First-principles data

Formula  Case  Theory  Remark  Result
interstitial oxygen near the 4H-SiC(0001)/Al2O3 interface  0.4 Å into the amorphous Al2O3 from interface 2, the C face, (000-1), of 4H-SiC against Al2O3, bonded to 1 C + 2 Si at charge +2, bonded to 1 Al + 1 C at charge -2  HSE06  one site in one model  total spin magnetization in charge state 0 0.00 μ_B; shortest bond length of the O atom, to C, charge state 0 1.453 angstrom; IAO partial charge on O (charge state 0) -0.68 e
O vacancy with added NH near the interface of SiO2 on relaxed Si0.25Ge0.75(001)  0.0 Å into the a-SiO2 from interface 1  HSE06  one site in one model; the passivant doesn't stay bonded at the defect; its rebonding leaves an atom further out short of a bond  total spin magnetization in charge state -1 1 μ_B; largest atomic Hirshfeld spin population, on Si, charge state -1 0.52 μ_B
V_O + 2H defect close to the β-Ga2O3(-201)/amorphous Al2O3 interface  3.3 Å deep, β-Ga2O3 side of interface 1  HSE06  one site in one model; its depth differs with its charge  total spin magnetization in charge state +2 0.00 μ_B
In-vacancy defect near the Al2O3–In0.5Ga0.5As(001) (cation-terminated) interface  3.3 Å into the In0.5Ga0.5As from interface 2, the lower cation-terminated (001) face of In0.5Ga0.5As against Al2O3, at a site bonded to 4 As  HSE06  one site in one model; the defect moves or rebonds away from this site  total spin magnetization in charge state +3 0.00 μ_B; nearest As–As spacing across the vacancy for q = +3 2.49 angstrom